{"formula": "amorphous InGaZnO4 of low density (5.24 g/cm³)", "case": "H atom (of a hydroxyl; nearest O at 0.966 and 2.88 Å; its O has Zn at 2.03 Å (which has 4 O), Zn at 2.08 Å (4 O), Zn at 2.10 Å (4 O)) at interstitial H (charge +1; as a hydroxyl; nearest metals Zn at 2.7 Å, Zn at 2.7 Å, Zn at 2.7 Å, Zn at 3.5 Å and In at 3.8 Å)", "xc": "LAK on r2SCAN geometries", "remark": "such values missed their lab check, which had only other elements; a learned potential made the glass", "²H quadrupolar coupling constant (C_Q) [MHz]": 0.302, "ηQ": 0.01}